O vacancy near the o-HfO2(100)/a-SiO2 interface, at a depth of 3.0 Å inside the orthorhombic HfO2, measured from interface 1, with 4 Hf nearest neighbours; HSE06 (remark: one site in one model; this method missed its lab check); Fermi contact coupling of 177Hf at the atom carrying the most spin, charge state +1 130.3 MHz